Simulation summary

When the splitting of cyclo[CH$_2$CH$_2$CH$_2$CH$_2$CH$_2$] into cyclo[CH$_2$CH$_2$CH$_2$CH$_2$CH] and atomic hydrogen on silicon-terminated PtSi(011) (all species adsorbed, axes b < a < c) is calculated with optB88-vdW//rev-vdW-DF2 (remark: the same calculation in rev-vdW-DF2 missed its lab check), the reaction barrier measured from the adsorbed reactant is 1.25 eV and the energy of the activated complex relative to the reactant in the gas phase is 0.72 eV. We ran RPBE//rev-vdW-DF2 on the reaction SiCH3* → CH3* + Si* on Co/Si-terminated CoSi(100) precovered with 7.7 O per nm² (slab area 1.17 × 10⁻¹⁴ cm² per cell) (remark: the surface itself rearranges; the layer rearranges into a lower form than its reference; the layer has a lower arrangement that the search missed; counts from the reactant's rearranged layer) and found that its reaction barrier measured from the adsorbed reactant is 1.62 eV and its E$_{TS}$ − E(separately adsorbed products) is 1.20 eV. We ran RPBE//rev-vdW-DF2 on the elementary step cyclo[CH(O)CH$_2$CHCHCHCH]* → cyclo[CH(O)CHCHCHCHCH]* + H* on the Rh(111) surface (remark: the saddle is mainly another motion than the bond's breaking) and found that its reaction barrier measured from the adsorbed reactant is 0.46 eV. We ran RPBE//rev-vdW-DF2 on the reaction Al(acac)(CH3)* → Al(CH3)* + acac* on Mo(110) (acac: acetylacetonate) (remark: DFT didn't follow the whole path) and found that its reaction barrier measured from the adsorbed reactant is 0.55 eV. When CH$_3$N(CH$_2$)CH$_2$* dissociation to CH$_3$N(CH)CH$_2$* + H* on the IrAl(110) surface exposing both Al and Ir is calculated with rev-vdW-DF2 (remark: this method missed its lab check), the reaction barrier measured from the adsorbed reactant is 0.96 eV. When splitting of chemisorbed CH$_3$C(CH$_2$)NH$_2$ into adsorbed CH$_2$C(CH$_2$)NH$_2$ and a hydrogen adatom on Si-terminated NiSi$_2$(111) is calculated with r2SCAN+rVV10//rev-vdW-DF2 (remark: the same calculation in rev-vdW-DF2 missed its lab check), the reaction barrier measured from the adsorbed reactant is 0.59 eV and the energy of the activated complex relative to the reactant in the gas phase is -0.75 eV. We ran RPBE//rev-vdW-DF2 on the reaction Al(EtCp)Cl* → Al(EtCp)* + Cl* on Al/Ni-terminated NiAl(110) and found that its reaction barrier measured from the adsorbed reactant is 0.12 eV. When splitting of chemisorbed CH$_3$CH$_2$CH$_2$CH into adsorbed CH$_3$CH$_2$CH$_2$C and a hydrogen adatom on Al-terminated RuAl(100) is calculated with rev-vdW-DF2 (remark: this method missed its lab check), the reaction barrier measured from the adsorbed reactant is 1.43 eV. When CHCHCHCCH* → CHCCHCHC* + H* on Ru(10$\bar{1}$1) is calculated with r2SCAN+rVV10//rev-vdW-DF2 (remark: the same calculation in rev-vdW-DF2 missed its lab check), the reaction barrier measured from the adsorbed reactant is 0.38 eV. We ran rev-vdW-DF2 on splitting of chemisorbed SiHCl$_3$ into adsorbed SiCl$_3$ and a hydrogen adatom on Si-terminated Mo$_5$Si$_3$(110) (remark: this method missed its lab check; the saddle is mainly another motion than the bond's breaking) and found that its reaction barrier measured from the adsorbed reactant is 0.08 eV and its energy of the activated complex relative to the reactant in the gas phase is -0.31 eV. When the reaction MoF* → Mo* + F* on Mo/Si-terminated tetragonal MoSi2(110) is calculated with RPBE//rev-vdW-DF2, the reaction barrier measured from the adsorbed reactant is 1.14 eV. We ran optB88-vdW//rev-vdW-DF2 on splitting of Ti(NH$_2$)Cl$_3$* into TiCl$_3$* + NH$_2$* on the mixed nitrogen/titanium-terminated TiN(100) surface (remark: the same calculation in rev-vdW-DF2 missed its lab check) and found that its reaction barrier measured from the adsorbed reactant is 1.75 eV. We ran r2SCAN+rVV10//rev-vdW-DF2 on the bond-breaking step CH$_3$CO* → CH$_2$CO* + hydrogen adatom on iridium (111) with a preadsorbed CO density of 7.8 nm⁻² (slab area 1.03 × 10⁻¹⁴ cm² per cell) (remark: the same calculation in rev-vdW-DF2 missed its lab check on clean surfaces' barriers; the layer rearranges into a higher form than its reference, and a lower one may exist) and found that its reaction barrier measured from the adsorbed reactant is 1.24 eV, its E$_{TS}$ − E(separately adsorbed products) is 0.62 eV and its transition-state destabilization relative to the clean surface, both energies referenced to the gas (positive = less stable) is 0.77 eV. When AlCl$_2$* → AlCl* + Cl* on Ni(111) is calculated with rev-vdW-DF2 (remark: this method missed its lab check), the reaction barrier measured from the adsorbed reactant is 0.10 eV. When the reaction CH3C(CH3)OH* → CH3C(CH2)OH* + H* on Co(0001) is calculated with r2SCAN+rVV10//rev-vdW-DF2 (remark: the same calculation in rev-vdW-DF2 missed its lab check), the reaction barrier measured from the adsorbed reactant is 0.37 eV. When bond cleavage in CH$_3$C(CH$_2$)CH$_3$* yielding CH$_3$C(CH$_2$)CH$_2$* and H* on the Mo/N-terminated (001) facet of β-phase Mo$_2$N is calculated with RPBE//rev-vdW-DF2, the reaction barrier measured from the adsorbed reactant is 0.54 eV and the energy of the activated complex relative to the reactant in the gas phase is 0.42 eV. When the reaction Al(CH3)I* → Al(CH3)* + I* on Al-terminated Al3Ta(110) is calculated with rev-vdW-DF2 (remark: this method missed its lab check; the saddle has no imaginary mode on a rigid slab; the top lies below the separated reactants or products), the reaction barrier measured from the adsorbed reactant is 0.30 eV. We ran optB88-vdW//rev-vdW-DF2 on the elementary step SiCl$_2$CH$_3$* → CH$_3$* + SiCl$_2$* on the Ru/Si-terminated (110) surface of RuSi in the CsCl structure type (remark: the same calculation in rev-vdW-DF2 missed its lab check) and found that its reaction barrier measured from the adsorbed reactant is 1.20 eV. We ran RPBE//rev-vdW-DF2 on the reaction MoO2Br2* → MoO2Br* + Br* on Si-terminated Mo3Si(110) (remark: it probably has a faster way to split) and found that its reaction barrier measured from the adsorbed reactant is 0.26 eV and its energy of the activated complex relative to the reactant in the gas phase is -1.06 eV. We ran r2SCAN+rVV10//rev-vdW-DF2 on the reaction cyclo[CH(SiH2)CHCHCHCH]* → (Cp)* + SiH2* on Ni/Si-terminated NiSi(010) (axes b < a < c) (remark: the same calculation in rev-vdW-DF2 missed its lab check) and found that its reaction barrier measured from the adsorbed reactant is 0.75 eV. We ran rev-vdW-DF2 on the reaction SiH3F* → SiH3* + F* on Si-terminated C54-TiSi2(111) (remark: this method missed its lab check; the saddle has no imaginary mode on a rigid slab) and found that its reaction barrier measured from the adsorbed reactant is 0.52 eV and its energy of the activated complex relative to the reactant in the gas phase is 0.07 eV. When splitting of chemisorbed SiCl$_2$I$_2$ into adsorbed SiClI$_2$ and a chlorine adatom on Si-terminated NbSi$_2$(10$\bar{1}$2) is calculated with r2SCAN+rVV10//rev-vdW-DF2 (remark: the same calculation in rev-vdW-DF2 missed its lab check; only an estimate, as no saddle converged), the reaction barrier measured from the adsorbed reactant is 0.27 eV and the energy of the activated complex relative to the reactant in the gas phase is -0.41 eV. When the breakup of adsorbed BOC(CF$_3$)(CHC(CF$_3$)(O)) into surface-bound hfac and one B adatom on the copper (111) surface (hfac: hexafluoroacetylacetonate) is calculated with optB88-vdW//rev-vdW-DF2 (remark: the same calculation in rev-vdW-DF2 missed its lab check), the reaction barrier measured from the adsorbed reactant is 1.90 eV. We ran r2SCAN+rVV10//rev-vdW-DF2 on the reaction Al(iPr-amd)(CH3)* → Al(iPr-amd)* + CH3* on Al-terminated θ-CuAl2(001) (iPr-amd: N,N'-diisopropylacetamidinate) (remark: the same calculation in rev-vdW-DF2 missed its lab check) and found that its reaction barrier measured from the adsorbed reactant is 0.86 eV. We ran rev-vdW-DF2 on the reaction Ta(HN(CH3)2)N* → TaN* + HN(CH3)2* on N-terminated ε-TaN(10-11) (remark: this method missed its lab check) and found that its reaction barrier measured from the adsorbed reactant is 0.79 eV. When splitting of chemisorbed SiHF into adsorbed SiF and a hydrogen adatom on Si-terminated TaSi$_2$(10$\bar{1}$2) is calculated with r2SCAN+rVV10//rev-vdW-DF2 (remark: the same calculation in rev-vdW-DF2 missed its lab check; the surface itself rearranges), the reaction barrier measured from the adsorbed reactant is 0.08 eV. When the reaction AlH(Me-amd)* → Al(Me-amd)* + H* on Al/Rh-terminated RhAl(110) (Me-amd: N,N'-dimethylacetamidinate) is calculated with RPBE//rev-vdW-DF2, the reaction barrier measured from the adsorbed reactant is 0.06 eV. When the reaction SiHN(CH3)2* → SiN(CH3)2* + H* on Si-terminated ZrSi2(021) (axes c < a < b) is calculated with rev-vdW-DF2 (remark: this method missed its lab check), the reaction barrier measured from the adsorbed reactant is 0.26 eV. When the fragmentation SiCl$_3$CH$_3$(a) → CH$_3$(a) + SiCl$_3$(a) on (210)-oriented TiSi with silicon termination (axis convention b < c < a) is calculated with optB88-vdW//rev-vdW-DF2 (remark: the same calculation in rev-vdW-DF2 missed its lab check; a lower path, on which other bonds change too, may exist), the reaction barrier measured from the adsorbed reactant is 2.05 eV and the energy of the activated complex relative to the reactant in the gas phase is 1.33 eV.